First-principles data

According to LDA, NaAg2TiF7 in Cm (remark: doubtful: it includes the strain energy of another functional's geometry) has a mixing enthalpy with respect to R3m Ag3TiF7 and R3m Na3TiF7 of 7.056 meV atom⁻¹.
At the r²SCAN level, Ni3TeO6-type ScSbMn2O6 (remark: not the ground state) shows a magnetization M of 1.00 μ_B/atom.
According to r²SCAN, ordered Cd0.5Hg0.5InF5 in P-1 has a Voigt–Reuss–Hill shear modulus of 13.59 GPa, a Young's modulus E in the Hill approximation of 33.68 GPa, a Poisson's ratio (Hill) of 0.239, a polycrystalline longitudinal sound velocity of 2.659 km s⁻¹ and a polycrystalline shear wave velocity of 1.557 km s⁻¹.
At the HSE level, Sr2IrPtC2 in Pmmm shows a calculated band gap of 0.00 eV.
At the r²SCAN level, half-Heusler VCoGe (remark: without LO-TO splitting) shows a highest Γ-point phonon frequency of 300 1/cm.
At the r²SCAN level, WPtCu in P4/nmm (+2% equibiaxial strain in (110), other strain components zero) shows a density of states N(E) averaged over approximately E_F ± 0.2 eV of 0.451 states/eV per atom, a strain energy of 16.67 meV atom⁻¹ and an avg. in-plane stress (+ = tension) of 8.812 GPa.
According to LDA, HfTaW2C4 in Cmmm (remark: doubtful: it includes the strain energy of another functional's geometry) has a heat of formation of -0.40 eV per atom.
According to GGA-PBEsol, ordered Sn0.5Ge3.5C in I-4m2 (+2% equibiaxial strain in (100), other strain components zero) (remark: without LO-TO splitting) has a highest Γ-point phonon frequency of 474 1/cm.
At the LDA level, Ta2Nb3V in R-3m shows a calculated band gap of 0.00 eV.
According to GGA-PBEsol, ordered Y2CS0.5Se0.5 in P-6m2 has an elastic stiffness coefficient c33 of 224.6 GPa, an elastic stiffness coefficient c44 of 75.59 GPa, a Poisson's ratio (Hill) of 0.221, a polycrystalline longitudinal sound velocity of 6.248 km s⁻¹, a polycrystalline shear wave velocity of 3.739 km s⁻¹ and a θ_D^el of 460.6 K.
According to r²SCAN+rVV10, LaSi2TaO8 in I-4 has a heat of formation of -3.15 eV per atom.
According to HSE, D03 triiron silicide (-1.2% [110] uniaxial strain) (remark: doubtful: the reference from which the result counts may be unsound) has a strain energy of -40.90 meV atom⁻¹ and a uniaxial stress (tension positive) of 9.566 GPa.
At the HSE level, AlHfNbO6 in P-31c shows a calculated direct gap E_g,dir of 4.267 eV.
At the MGGAC level, K2NaNbO4 in I-4 (remark: doubtful) shows a m_h* (harmonic average over directions) of 4.729 m_e.
According to GGA-PBEsol, Mg2Zn3Al in R-3m (ε_biax = -0.8% in the (0001) plane) (remark: without LO-TO splitting) has a highest Γ-point phonon frequency of 346 1/cm.
According to WC, titanium aluminide in P4/mmm has a density of states N(E) averaged over approximately E_F ± 0.2 eV of 0.943 states/eV per atom.
At the HSE level, ordered SnTe0.5S1.5 in R-3m shows a calculated band gap of 0.79 eV.
At the mBEEF level, LiBaOH in P4/nmm shows a volume of 14.7 A^3/atom.
According to HSE, FrIBrCl in R3m has a calculated band gap of 3.10 eV.
At the GGA-PBEsol level, Ca2ThTe4 in Cmmm shows a θ_D^el of 178.0 K.
According to MACE-MPA-0 (machine-learned potential), TaMo5Ir2 in P-4m2 (remark: without LO-TO splitting) has a highest Γ-point phonon frequency of 212 1/cm.
At the GGA-PBEsol level, NaGeO6I in P312 (-2% biaxial strain in the (0001) plane) (remark: without LO-TO splitting) shows a highest Γ-point phonon frequency of 706 1/cm.
At the OFR2 level, YNiZn4 in P-6m2 shows a heat of formation of -0.37 eV per atom.
At the GGA-PBEsol level, Ag2HgSiS3Se in Cm shows an average electron effective mass of 0.12 m_e.
According to rVV10, Ru2IrNi2Al5 in P4mm (+3% axial strain along [100] at fixed cross-section) has a density of states N(E) averaged over approximately E_F ± 0.2 eV of 0.433 states/eV per atom.
At the TM level, Y2PtAg in P4/mmm shows a volume of 22.0 A^3/atom.
At the r²SCAN+D3(BJ) level, ordered Hf0.75Ti0.25O2 in C2/m shows a volume of 11.9 A^3/atom.
According to r²SCAN+D3(BJ), Zr3S4Te2 in P3m1 (ε_biax = -3% in the (0001) plane) has a density of states N(E) averaged over approximately E_F ± 0.2 eV of 0.258 states/eV per atom, a strain energy of 20.53 meV atom⁻¹ and an avg. in-plane stress (+ = tension) of -4.246 GPa.
At the GGA-PBEsol level, Ta3VRh4 in I4/mmm shows a heat of formation of -0.44 eV per atom.
According to GGA-PBEsol, PtRh5 in P-62m has a heat of formation of 0.04 eV per atom.
At the GGA-PBEsol level, Cu2CrGaO4 in C2/m shows a Voigt–Reuss–Hill shear modulus of 58.85 GPa, a Young's modulus E in the Hill approximation of 158.2 GPa, a largest on-site spin moment of 2.444 μ_B, a Poisson's ratio (Hill) of 0.344, a polycrystalline longitudinal sound velocity of 6.393 km s⁻¹ and a polycrystalline shear wave velocity of 3.118 km s⁻¹.
According to r²SCAN+D3(BJ)-ATM, SrMgPtGe2 in I-4m2 has a density of states N(E) averaged over approximately E_F ± 0.2 eV of 0.304 states/eV per atom.